According to RPBE, MoW3 [Fm-3m] (on the lattice of TaW3) has a computed band gap of 0.00 eV.

At the PBEsol level, orthorhombic ZrHf₃O₈ [Pmm2] (+1.6% biaxial strain in the (100) plane) shows an energy relative to the unstrained cell of 4.706 meV/atom and a mean in-plane stress, positive in tension of 4.524 GPa.

At the MEAM (force field) level, tetragonal CoFeMn₂ [P4/mmm] (+2% uniaxial strain along [001]) shows an energy relative to the unstrained cell of 1.331 meV/atom and a uniaxial stress, positive in tension of 1.738 GPa.

According to PBE, HfTiSi2O8 [I-4m2] (+2.4% biaxial strain in the (001) plane, other dimensions held) (remark: doubtful) has a mean electron mass of 3.84 m_e.

According to PBE, monoclinic GaAlScN₃ [C2/c] has a volume of 10.0 Å³/atom.

According to vdW-DF, cubic Rb₂TeI₆ (rubidium hexaiodotellurate(IV)) [Fm3̄m] has a computed smallest direct gap of 1.589 eV.

At the GW (G0W0@PBE) level, tetragonal ZnMgO₂ [I4̄2d] shows a computed band gap of 3.83 eV. In the lab, Mg0.5Zn0.5O (alloy) shows a band gap of 4.5 eV (film).

At the rigid-ion Morse (force field) level, cubic SnZrSrBaO₆ [F4̄3m] (-1% biaxial strain in the (001) plane) shows a volume of 14.0 Å³/atom.

At the CHGNet 0.3.0 (machine-learned potential) level, tetragonal TaBiBa₂O₆ [I4/m] shows a volume of 16.3 Å³/atom.

At the r²SCAN level, monoclinic FeVMg₂O₅ [C2] shows a net moment of 0.22 μB/atom.

According to SCAN, tetragonal Ga₂NiTa [I4/mmm] (on the lattice of TaNiAl2) has a net moment of 0.23 μB/atom.

At the PBEsol level, orthorhombic NiAg₂GeO₄ [Pmm2] shows a longest distance from O to its first shell of neighbours of 1.999 Å.

According to GFN1-xTB (tight binding), monoclinic Si₇C [Cm] has a volume of 19.0 Å³/atom.

According to mBJ, orthorhombic NbBiPb₂O₆ [Pmm2] (at 6 GPa) has a computed smallest direct gap of 1.781 eV.

At the PBE level, tetragonal Al₄NiCoIr₂ [P4/mmm] shows a net moment of 0.06 μB/atom.

At the PBE level, trigonal GaInN₂ [P3m1] (-2.4% uniaxial strain along [1-100]) shows an energy relative to the unstrained cell of 4.767 meV/atom and a uniaxial stress, positive in tension of -4.442 GPa.